DFT results

[r2SCAN] amorphous Ga-Zn mixed oxide with a molar Ga-to-Zn ratio of 5:1, O atom (bonded to 4 Ga; 3.04 Å from the defect) at interstitial H (charge -1; as H on metal; nearest metals Ga at 1.5 Å, Ga at 2.0 Å, Ga at 3.2 Å, Zn at 3.3 Å and Ga at 3.6 Å) (remark: such values missed their lab check; a learned potential made the glass; usually not the lowest form at this charge; includes a lasting rearrangement of the glass): ¹⁷O quadrupolar coupling constant C_Q = 2.98 MHz, η (EFG) = 0.47
[r2SCAN ΔSCF] amorphous InGaZnO4 generated with a cooling rate of 270 K/ps, Ga atom (neighbours O at 1.81, 1.85 and 1.99 Å; H at 1.55 Å; nearest metal Zn at 2.70 Å; 1.55 Å from the defect) at interstitial H (charge -1; as H on metal; nearest metals Ga at 1.6 Å, Zn at 3.0 Å, In at 3.0 Å, Zn at 3.1 Å and Ga at 3.2 Å) (remark: not checked against measurements; a learned potential made the glass; usually not the lowest form at this charge; includes a lasting rearrangement of the glass; without the cell's charged background, about 0.2 eV higher per unit of positive charge): Ga 2p XPS binding energy shift vs. the mean over Ga atoms in the defect-free film = -0.21 eV
[r2SCAN+rVV10//rev-vdW-DF2] loss of one Cl atom from adsorbed BH2Cl to the Ir(111) surface, leaving BH2* and Cl* (remark: not checked against measurements): ΔEr (each adsorbed species calculated separately) = -0.38 eV
[LDA] polar orthorhombic (Pca21) HfO2 with Mg on 6.25% of the cation sites and compensating vacancies on 3.12% of the O sites, (111) film at +2% biaxial strain, one quasi-random Hf30Mg2O62 cell (remark: not checked against measurements): orientationally averaged static dielectric constant, clamped cell = 23.9, static dielectric constant normal to the film at fixed strain = 24.2, orientationally averaged ε∞ = 5.00, clamped static relative permittivity along a (long axis) = 20.7, static dielectric constant along b at fixed strain = 25.1, static relative permittivity εr along the polar c-axis at constant strain = 25.7
[RPBE on rescaled r2SCAN geometries] PtAl in P213, freestanding (100) thin film (t = 0.98 nm), 8 atomic layers, both surfaces Al/Pt-terminated and cut 0.92 Å above the next Al/Pt plane, T = 300 K, transport along the lower-conductivity in-plane <100> direction (remark: not checked against measurements): width-normalized ballistic conductance = 5.23 G₀/nm, G_ballistic/A = 0.410 ×10¹⁵ S/m², Sharvin conductance per unit area relative to the bulk value = 1.77, bulk-normalized conductivity (CRTA, same τ as bulk) = 1.65
[r2SCAN+rVV10] (10-14)-oriented CoCl2 surface, top Co atom (originally bonded to 5 Cl) carrying 1 en (en = ethylenediamine), A = 1.49 nm² per surface cell: q_Bader(Co) = 1.23 e, total ligand charge by Bader partitioning = 0.22 e, displacement of the Co atom toward the vacuum = 0.20 Å, shortest surface bond of the Co atom = 2.34 Å, number of bonds still linking the Co atom to the surface = 5
[LDA] HfO2 (polar orthorhombic Pca2₁) doped with Sr on 6.25% of the cation sublattice and charge-balanced by vacancies on 3.12% of O sites, zero stress, single Hf30Sr2O62 SQS, single domain, axis 1 ∥ long axis, axis 3 ∥ P (fluorite reference) (remark: not checked against measurements): d33 = -2.8 pm/V, d31 = -0.5 pm/V, d32 = -3.1 pm/V, d15 = -2.0 pm/V, d24 = 5.9 pm/V, thin-film piezoelectric coefficient d33,f along c, substrate-clamped = -4.06 pm/V
[harmonic transition-state theory on r2SCAN+rVV10//rev-vdW-DF2] reaction Mo((CH3)3CN)2(N(CH3)2)2* → Mo((CH3)3CN)2(CH3NCH2)(N(CH3)2)* + H* on Mo(110) precovered with 4.6 O per nm², lateral cell area: 1.75 nm² (remark: the same calculation in rev-vdW-DF2 missed its lab check on clean surfaces' barriers; may be too fast, as any rise to the separated fragments isn't counted): log10 kf(200 °C) in s⁻¹ = 9.0, log10 kf(300 °C) in s⁻¹ = 9.6, log10 kf(400 °C) in s⁻¹ = 10.1, base-10 logarithm of the reaction probability per incident gas molecule at 300 °C, if not blocked by the layer = 0.0